We ran r2SCAN+rVV10 on a neutral Br vacancy in Cs2AgYBr6 (space group Fm-3m, no. 225) (30-atom cell) and found that its total spin magnetic moment of the cell is 1 μB and its highest spin magnetic moment among all atomic sites is 0.221 μB.

When a neutral Al vacancy (site 2 of 2) in Al3BN4 (space group P-42m, no. 111) (under +2.4% of biaxial strain in the (001) plane, 32-atom cell) is calculated with GGA-PBE, the total spin magnetic moment of the cell is 3 μB and the highest spin magnetic moment among all atomic sites is 0.530 μB.

When a C atom occupying a N lattice site (next to 3 In and 3 Sc) in ordered Sc0.75In0.25N (space group R-3m, no. 166) (25% C) is calculated with LDA (remark: doubtful), the total spin magnetic moment of the cell is 0.173 μB and the highest spin magnetic moment among all atomic sites is 0.071 μB.

When a Ti atom occupying an Y lattice site in sodium yttrium tetrafluoride (space group R-3m, no. 166) (1 in 4) is calculated with GGA-PBE, the total spin magnetic moment of the cell is 1 μB and the highest spin magnetic moment among all atomic sites is 0.712 μB.

We ran GGA-PBEsol on an In atom occupying a Ba lattice site in Ba2GaTaO6 (space group Fm-3m, no. 225) (1 in 8) and found that its total spin magnetic moment of the cell is 0.999 μB and its highest spin magnetic moment among all atomic sites is 0.427 μB.

We ran PW91 on a neutral Br vacancy in a sheet of hafnium nitride bromide (24-atom cell) (remark: doubtful: the moment doesn't fit the electron count, so bands are partly filled on this k-mesh) and found that its total spin magnetic moment of the cell is 0.785 μB and its highest spin magnetic moment among all atomic sites is 0.250 μB.

When an Al atom occupying a Si lattice site (site 1 of 2) in hafnium(IV) silicate (space group P21, no. 4) (1 in 4) is calculated with r²SCAN, the total spin magnetic moment of the cell is 1 μB and the highest spin magnetic moment among all atomic sites is 0.163 μB.

We ran GGA-PBE on a neutral S vacancy (next to 1 Al and 3 Cr) in CuAlCr4S8 (space group F-43m, no. 216) (28-atom cell) and found that its total spin magnetic moment of the cell is 24 μB and its highest spin magnetic moment among all atomic sites is 2.811 μB.